Calculated properties

DFT (LDA) run on FeNiTe₂ (P3̄m1), biaxially strained by -1.5% in the (101̄0) plane finished: density of states N(E) averaged over approximately EF ± 0.2 eV = 0.954 states/eV per atom, average Fermi velocity = 2.986 10⁵ m/s, energy relative to the unstrained structure = 5.126 meV/atom, half-trace of the in-plane stress tensor (compression negative) = -3.414 GPa
DFT-r2SCAN run on TiTaW6 (Pmmm), -0.8% biaxial strain in the (001) plane finished: density of states N(E) averaged over approximately EF ± 0.2 eV = 0.489 states/eV per atom, energy relative to the unstrained structure = 3.091 meV/atom, half-trace of the in-plane stress tensor (compression negative) = -3.688 GPa
DFT (LDA) run on PdNi₃Ge₂Si₂ (Pm), biaxially strained by +1.6% in the (100) plane finished: density of states N(E) averaged over approximately EF ± 0.2 eV = 0.296 states/eV per atom, half-trace of the in-plane stress tensor (compression negative) = 3.488 GPa
r²SCAN+rVV10 run on PtSTe (P3m1) finished: density of states N(E) averaged over approximately EF ± 0.2 eV = 0.351 states/eV per atom
DFT-r2SCAN run on CoPd₂NiGe₄ (Pm) finished: density of states N(E) averaged over approximately EF ± 0.2 eV = 0.287 states/eV per atom
optB86b-vdW run on NaTl (Fd-3m), +3% biaxial strain in the (110) plane finished: density of states N(E) averaged over approximately EF ± 0.2 eV = 0.398 states/eV per atom, average Fermi velocity = 6.469 10⁵ m/s, energy relative to the unstrained structure = 4.965 meV/atom, half-trace of the in-plane stress tensor (compression negative) = 1.037 GPa
PW91 run on CoNiAs2 (P-3m1), -2.4% uniaxial strain along [11-20] finished: density of states N(E) averaged over approximately EF ± 0.2 eV = 0.673 states/eV per atom, average Fermi velocity = 4.321 10⁵ m/s
DFT-PBE run on Ti3BC2 (I4/mmm), at 16 GPa finished: density of states N(E) averaged over approximately EF ± 0.2 eV = 0.266 states/eV per atom
DFT (LDA) run on Ir₂Si (P6₃/mmc), constrained to the Ni₂Si lattice finished: density of states N(E) averaged over approximately EF ± 0.2 eV = 0.337 states/eV per atom
DFT-PBE run on CuSn₄AuBi₄ (C2), +2.4% (001) biaxial strain, out-of-plane dimension fixed finished: density of states N(E) averaged over approximately EF ± 0.2 eV = 0.551 states/eV per atom, energy relative to the unstrained structure = 9.908 meV/atom, half-trace of the in-plane stress tensor (compression negative) = 2.062 GPa
DFT-PBE run on CeBa2NbO6 (P4/mmm) (remark: doubtful) finished: density of states N(E) averaged over approximately EF ± 0.2 eV = 0.467 states/eV per atom, electron spin polarization in an energy window around EF = 57.49 %
DFT-PBE run on GdCuPb (P6₃/mmc) (remark: doubtful) finished: density of states N(E) averaged over approximately EF ± 0.2 eV = 0.381 states/eV per atom, electron spin polarization in an energy window around EF = -13.34 %
DFT (LDA) run on Rb₃Ag₃Bi₂ (P6̄m2), constrained to the K₃Ag₃Bi₂ lattice finished: density of states N(E) averaged over approximately EF ± 0.2 eV = 0.144 states/eV per atom
PBE+D3(BJ) run on TiSnZrSe₆ (Cm) finished: density of states N(E) averaged over approximately EF ± 0.2 eV = 0.224 states/eV per atom
DFT-r2SCAN run on CoNiGeSi (P2₁/m) finished: density of states N(E) averaged over approximately EF ± 0.2 eV = 0.334 states/eV per atom
DFT-PBEsol run on AgCo (Pmmn), constrained to the AgAl lattice finished: density of states N(E) averaged over approximately EF ± 0.2 eV = 1.232 states/eV per atom, average Fermi velocity = 2.503 10⁵ m/s, electron spin polarization in an energy window around EF = -75.22 %, largest local magnetic moment (spin contribution) = 1.845 μB
DFT-PBEsol run on Ti2TaNi2PdGe3 (Amm2), -1.5% biaxial strain in the (001) plane (remark: doubtful: the average over energy may be far from the value at the Fermi level itself, and can even change the other way) finished: density of states N(E) averaged over approximately EF ± 0.2 eV = 0.524 states/eV per atom
RPBE run on CuInTe₂ (C2/m) finished: density of states N(E) averaged over approximately EF ± 0.2 eV = 0.659 states/eV per atom, average Fermi velocity = 5.630 10⁵ m/s
DFT (LDA) run on CoNiSi₂ (Pmn2₁), biaxially strained by +1% in the (001) plane finished: density of states N(E) averaged over approximately EF ± 0.2 eV = 0.327 states/eV per atom, energy relative to the unstrained structure = 2.501 meV/atom, half-trace of the in-plane stress tensor (compression negative) = 3.446 GPa
DFT (LDA) run on CdAgZn₂ (Fm3̄m), constrained to the MgAgZn₂ lattice finished: density of states N(E) averaged over approximately EF ± 0.2 eV = 0.179 states/eV per atom, average Fermi velocity = 15.69 10⁵ m/s
PW91 run on MgSiAs₂ (R3̄m) finished: density of states N(E) averaged over approximately EF ± 0.2 eV = 0.407 states/eV per atom, average Fermi velocity = 6.428 10⁵ m/s
DFT-PBE run on AlSb (Pmmn), biaxially strained by -1.6% in the (100) plane finished: density of states N(E) averaged over approximately EF ± 0.2 eV = 0.482 states/eV per atom, average Fermi velocity = 7.135 10⁵ m/s, energy relative to the unstrained structure = 3.620 meV/atom, half-trace of the in-plane stress tensor (compression negative) = -1.494 GPa
DFT-PBE run on Hf4ZrC4O (R3m) finished: density of states N(E) averaged over approximately EF ± 0.2 eV = 0.280 states/eV per atom
PBE+D4 run on BiTe3 (R3m) finished: density of states N(E) averaged over approximately EF ± 0.2 eV = 0.646 states/eV per atom, average Fermi velocity = 7.607 10⁵ m/s